[PET-OMAD-S (machine-learned potential)] ordered Sc0.5Al0.5N in Pmc2_1, #26: formation energy from the elements = -1.60 eV per atom
[r2SCAN+rVV10] Ni4Pt3Co2 in C2/m, #12 (remark: doubtful: it includes the strain energy of another functional's geometry): formation energy from the elements = -0.11 eV per atom
[PET-OMat-S (machine-learned potential)] B2AlIn5Sb4As4 in Imm2, #44: formation energy from the elements = 0.07 eV per atom
[HSE06] Zn3AuCa in I4mm, #107 (remark: doubtful: it includes the strain energy of another functional's geometry): formation energy from the elements = -0.35 eV per atom
[rev-vdW-DF2] YScPt in P-62m (remark: doubtful: it includes the strain energy of another functional's geometry): formation energy from the elements = -1.00 eV per atom
[PET-MAD-S 1.6 (machine-learned potential)] PtLaGe3 in P2/m, #10: formation energy from the elements = -0.74 eV per atom
[r2SCAN+D3(BJ)] SnSTe in Pmc2_1, #26: formation energy from the elements = -0.32 eV per atom
[PBEsol] Ag2FeSnSeS3 in Pmn21 (remark: not the ground state): formation energy from the elements = -0.22 eV per atom
[MACE-MPA-0 (machine-learned potential)] AuNi in P4/nmm, #129: formation energy from the elements = 0.08 eV per atom
[r²SCAN] ZrSSe in Pnma, #62: formation energy from the elements = -1.62 eV per atom
[r2SCAN+D3(BJ)] Sn3S4Se2 in C2/m, #12: formation energy from the elements = -0.53 eV per atom
[r2SCAN-L] H2MgHgO2F2 in Pm: formation energy from the elements = -1.79 eV per atom